Calculated properties

Crystal	Space group	System	Method	Remark	Result
reaction 1.362 W(s) + HCHO(g) → 0.02128 W17O47(s) + WC(s) + H2(g)	-	-	r2SCAN+rVV10//rev-vdW-DF2	not checked against measurements	reaction energy without zero-point or thermal corrections -2.53 eV; reaction free energy ΔG(T = 200 °C, p_i = 1 bar for each gas) -2.37 eV; reaction free energy ΔG(T = 300 °C, p_i = 1 bar for each gas) -2.31 eV; reaction free energy ΔG(T = 400 °C, p_i = 1 bar for each gas) -2.25 eV
α-cristobalite SiO2(101) with 4.9 single silanols per nm²	-	reaction O-ZnCl* + H2O → O-Zn(OH)* + HCl (co-reactant's ligand exchange; following O-H* + ZnCl2 → O-ZnCl* + HCl; the grafted Zn is bonded to one O and one OH of the surface), 1.63 nm² cell	transition-state theory on RPBE//r2SCAN+rVV10	r2SCAN+rVV10 missed its lab check on barriers	log10(k/s⁻¹) from the adsorbed state at 400 °C 2.4
Cl transfer from adsorbed SiClCH3 to the Ni/Si-terminated NiSi(010) surface (unit cell with b < a < c) to give SiCH3* and Cl*	-	-	optB88-vdW//rev-vdW-DF2	the same calculation in rev-vdW-DF2 missed its lab check; the surface itself rearranges; the barrier may be too low, as DFT didn't follow the whole path	reaction barrier measured from the adsorbed reactant 0.41 eV
interface-adjacent O vacancy for o-Hf0.5Zr0.5O2(100) on a-SiO2	-	0.6 Å into the amorphous SiO2 from interface 1, total charge +2, reaction: H in the O vacancy + H on a nearby anion → the vacancy + H2	HISS	one path at one site in one model; the products have a lower arrangement; not checked against measurements	ΔE_rxn 1.79 eV
cadmium telluride (CdTe)	-	V_Cd, M_tot = 0 μ_B at q = 0, M_tot = 1 μ_B at q = -1	HSE06 hybrid DFT	one charge is never the lowest (negative U); one vibration describes it poorly; such values missed their lab check	effective vibrational quantum ħΩ at charge 0 along the generalized coordinate Q between charge states 0 and -1 16 meV; effective vibrational quantum ħΩ at charge -1 along the generalized coordinate Q between charge states 0 and -1 14 meV
Si0.5Ge0.5(100)-(2×1) with one Cl per dimer atom	-	etch step Cl(g) → Cl (on its neighbour Si), with none of the surface's bonds parted (the first reaction of Cl• near the Si-Si back bond of (*Ge)(*GeCl)(*Si)SiCl), A = 1.22 nm² per surface cell	RPBE//r2SCAN+rVV10	r2SCAN+rVV10 missed its lab check on barriers; another bond may react more easily; its electronic state is in doubt; one random arrangement of the alloy; semilocal DFT tends to lower or remove radicals' barriers; the etchant has already bound at the start; the saddle may be that of another motion	activation barrier from the start of the path 0.02 eV
monoclinic hafnium oxide	No. 14	Ca_Hf-F_i complex, M_tot = 0 μ_B at q = -1, M_tot = 1 μ_B at q = -2	DD-r2SCAN	the same atoms are lower as another defect; it has rearranged away from the named sites; one charge is never the lowest (negative U)	ΔQ in the one-dimensional configuration coordinate diagram (-1/-2) 4.21 amu^½ Å; maximum displacement of any atom between the q = -1 and q = -2 geometries 0.54 Å
Zr substituting for one Ti atom at a depth of 4.0 Å in Al-terminated Al3Ti(110)	-	-	r2SCAN+rVV10 on rescaled rev-vdW-DF2 geometries	the same calculation in rev-vdW-DF2 missed its lab check on pure metals	Zr_Ti defect formation energy with chemical potentials from solid Zr and solid Ti -0.07 eV
a Si dangling bond (backed by three Si) near the interface of HfO2 on Si(001)	-	0.7 Å into the Si from interface 2, the lower (001) face of Si against HfO2, total charge 0, reaction: Si• + H2 → Si-H + H	LC-ωPBE	one path at one site in one model; the bonds that change differ from those named; the same calculation in HSE06 missed its lab check	ΔE of reaction, isolated reactants to isolated products 0.94 eV
hydroxylated bixbyite In2O3(111), with 3.4 bridging OH per nm²	-	band of the In-O stretch of O bonded to In and Mo (mixed with the Mo-Cl stretch of Cl bonded to Mo; one mode per cell) at the reacting site after the step O-H* + MoO2Cl2 → O-MoO2Cl* + HCl, 1.8 nm² cell	rev-vdW-DF2	such values missed their lab check in r2SCAN+rVV10; the product may have lower forms	harmonic wavenumber 328 cm^-1
SiH3Cl on the Si-terminated (10-12) surface of NbSi2 precovered with 16.3 F/nm²	-	lateral cell area: 1.53 nm²	r2SCAN+rVV10//rev-vdW-DF2	the same calculation in rev-vdW-DF2 missed its lab check on clean surfaces; the surface itself rearranges; an adsorbed state may be short-lived; it may split as it lands; the layer has a lower arrangement that the search missed; may include a further rebuilding of the surface; it binds differently on the clean surface	ΔE_ads relative to the clean surface (positive = weaker adsorption) 0.71 eV
amorphous In-Ga-Zn oxide (In:Ga:Zn = 5:1:6)	-	O atom (bonded to 1 In, 1 Ga and 2 Zn; 3.08 Å from the defect) at an O vacancy with one H 2.7 Å away (charge -1; as H on metal; the missing O was bonded to 1 In and 3 Zn; the metals nearest to the vacant site are Zn at 1.6 Å, Zn at 1.8 Å, In at 2.0 Å, Zn at 2.2 Å and Zn at 3.1 Å)	HSE06 on r2SCAN geometries	such values missed their lab check; a learned potential made the glass; it may ionize in a larger cell; metals trap two of the electrons, and in HSE06 such forms are almost never as stable as charge +1	nuclear quadrupole coupling constant C_Q of ¹⁷O -3.91 MHz
β-gallium oxide	-	C_i	DD-RSH-CAM	a lower state may be missing; a charge may not be stable; the host's gap may be too wide; this method missed its lab check	charge-state transition level (0/1-) referenced to the VBM 4.80 eV; charge-state transition level (0/1-) under the CBM 0.93 eV; charge-state transition level (1-/2-) referenced to the VBM 4.94 eV; charge-state transition level (1-/2-) under the CBM 0.78 eV
gas-phase abstraction Rh(acac)(cod) + CH3 → Rh(cyclo[CH2CH2CHCHCH2CHCHCH])(acac) + CH4	-	acac: acetylacetonate, cod: 1,5-cyclooctadiene	PW6B95-D3(BJ)//ωB97X-D3(BJ)	the same calculation in ωB97M-V missed its lab check on transition metals' reaction enthalpies	298 K reaction enthalpy -78.9 kJ/mol
(CH3)2NNH2(ads) on Mo(110) with an initial acetylacetonate coverage of 2.3 per nm²	-	1.75 nm² cell, acac: acetylacetonate	rev-vdW-DF2	the layer has a lower arrangement that the search missed	net atoms-in-molecules (AIM) charge of the adsorbate 0.08 e; ΔΦ_ads -0.41 eV; highest harmonic vibrational frequency of the adsorbate 3282 cm^-1
rhodium silicide (RhSi)	No. 62	Ta diffusing interstitially, cell setting with b < a < c	r2SCAN meta-GGA	not checked against measurements	diffusion barrier along [010] 1.16 eV; 3D migration barrier 1.54 eV; dissolution energy of Ta at the rate-limiting saddle point (reference: bulk tantalum) 4.99 eV; energy cost of the true interstitial over the most stable form, where it replaces a host atom on its site 0.43 eV; interstitial migration energy E_m along a path that never takes a substitutional site 0.73 eV